{"formula": "Rh", "sg": "Fm-3m", "case": "cleavage through a sheet of interstitial F in the (111) plane, 4.0 F per nm² or 1 per 4 primitive cells of the plane, neutral cell, cut between atomic planes 2.19 Å apart", "xc": "r2SCAN", "remark": "r2SCAN probably overstates the clean faces' magnetism", "cohesive stress at a rigid separation of 0.25 Å [GPa]": 16.2, "cohesive stress at a rigid separation of 0.38 Å [GPa]": 17.7, "cohesive stress at a rigid separation of 0.45 Å [GPa]": 17.5, "cohesive stress at a rigid separation of 0.65 Å [GPa]": 14.9, "cohesive stress at a rigid separation of 0.9 Å [GPa]": 11.6, "cohesive stress at a rigid separation of 1.4 Å [GPa]": 6.28}
{"formula": "cubic copper (Cu)", "sg": "Fm-3m", "case": "(100) cleavage through a layer of substitutional Ti on Cu sites, Ti coverage 3.92 atoms nm⁻² or 1 per 4 primitive 1×1 cells, no net cell charge, cleavage through a 1.79 Å interlayer gap", "xc": "r2SCAN", "cohesive stress at a rigid separation of 0.25 Å [GPa]": 17.8, "cohesive stress at a rigid separation of 0.45 Å [GPa]": 22.7, "cohesive stress at a rigid separation of 0.65 Å [GPa]": 23.7, "cohesive stress at a rigid separation of 0.9 Å [GPa]": 21.8, "cohesive stress at a rigid separation of 1.4 Å [GPa]": 14.1, "cohesive stress at a rigid separation of 2.2 Å [GPa]": 5.40}